Calculated properties

crystal	system	functional	remark	result
orthorhombic ZrO$_2$ (Pca21, No. 29) with 6.25% of its cations replaced by Al, one (001) cation plane being filled before the adjacent one is started, and 1.56% of its O sites left vacant to balance the charge	unstrained Zr$_{30}$Al$_2$O$_{63}$ supercell	r2SCAN+rVV10	-	effective coordination number of Al 4.7; mean bond length of Al 1.878 Å; effective coordination number of Zr 6.6; mean bond length of Zr 2.140 Å; effective coordination number of O 3.2; mean bond length of O 2.118 Å
zinc blende Al0.67Sc0.33N with Si on 2.08% of the cation sites and C on 2.08% of the anion sites	stress-free, one quasi-random Al31Sc16SiCN47 cell	r2SCAN+rVV10	-	effective coordination number of Al 4.0; mean bond length of Al 1.913 Å; effective coordination number of Sc 4.0; mean bond length of Sc 2.073 Å; effective coordination number of Si 4.0; mean bond length of Si 1.811 Å
layered hexagonal (held flat) AlN with Zn on 8.33% of the cation sites and Ti on 8.33% of the cation sites	clamped to the wurtzite phase's (0001) plane at +1% biaxial strain, one quasi-random Al40Zn4Ti4N48 cell	r2SCAN+rVV10	-	effective coordination number of Al 3.7; mean bond length of Al 1.854 Å; effective coordination number of Zn 3.6; mean bond length of Zn 1.949 Å; effective coordination number of Ti 4.1; mean bond length of Ti 1.911 Å
zinc blende Al$_{0.67}$Sc$_{0.33}$N:P with P on 2.08% of anion sites	fully relaxed Al$_{32}$Sc$_{16}$PN$_{47}$ supercell, one special quasi-random structure	r2SCAN+rVV10	-	effective coordination number of Al 3.9; mean bond length of Al 1.912 Å; effective coordination number of Sc 4.0; mean bond length of Sc 2.079 Å; effective coordination number of N 3.8; mean bond length of N 1.951 Å
Ca-Hf co-doped h-BN-like AlN (8.33% Ca, 8.33% Hf of cation sites), constrained to be planar	+3% biaxial strain relative to the wurtzite phase's (0001) plane, one Al$_{40}$Ca$_4$Hf$_4$N$_{48}$ SQS cell	r2SCAN+rVV10	-	effective coordination number of Al 4.0; mean bond length of Al 1.911 Å; effective coordination number of Ca 4.8; mean bond length of Ca 2.200 Å; effective coordination number of Hf 4.7; mean bond length of Hf 2.065 Å
Be/Ti co-doped rocksalt AlN with 4.17% Be and 4.17% Ti on the cation sites	fully relaxed Al$_{44}$Be$_2$Ti$_2$N$_{48}$ supercell, one special quasi-random structure	r2SCAN+rVV10	-	effective coordination number of Al 6.0; mean bond length of Al 2.017 Å; effective coordination number of Ti 5.8; mean bond length of Ti 2.033 Å; effective coordination number of Be 3.3; mean bond length of Be 1.800 Å
Al,Ta-codoped polar orthorhombic HfO$_2$ (Pca2₁) with 6.25% Al and 6.25% Ta on the cation sites	epitaxial constraint: polar phase (001), biaxial strain -2%, orientation of lowest energy for this phase, 1 SQS, Hf$_{28}$Al$_2$Ta$_2$O$_{64}$	r2SCAN+rVV10	-	effective coordination number of Al 5.7; mean bond length of Al 1.961 Å; effective coordination number of Hf 6.6; mean bond length of Hf 2.125 Å; effective coordination number of Ta 6.5; mean bond length of Ta 2.035 Å
zinc blende AlN:P with P on 2.08% of anion sites	unstrained Al$_{48}$PN$_{47}$ supercell	r2SCAN+rVV10	-	effective coordination number of Al 4.0; mean bond length of Al 1.897 Å; effective coordination number of N 4.0; mean bond length of N 1.895 Å; effective coordination number of P 4.0; mean bond length of P 2.189 Å
polar orthorhombic (Pca21) ZrO2 with Al on 12.5% of the cation sites and compensating vacancies on 3.12% of the O sites	(001) film at -2% biaxial strain, one quasi-random Zr28Al4O62 cell	r2SCAN+rVV10	the polar phase is strongly distorted	effective coordination number of Al 5.2; mean bond length of Al 1.885 Å; effective coordination number of Zr 6.5; mean bond length of Zr 2.119 Å; effective coordination number of O 3.2; mean bond length of O 2.081 Å
zinc blende Al0.67Sc0.33N with Zn on 2.08% of the cation sites and Hf on 2.08% of the cation sites	stress-free, one quasi-random Al30Sc16HfZnN48 cell	r2SCAN+rVV10	-	effective coordination number of Al 4.0; mean bond length of Al 1.911 Å; effective coordination number of Sc 4.0; mean bond length of Sc 2.074 Å; effective coordination number of Zn 4.0; mean bond length of Zn 2.049 Å